DFT results

r²SCAN predicts that the (11-20) LaAgO2 surface [P63/mmc] (5.8 Å thick film) has a valence band maximum below the vacuum level of 4.0 eV.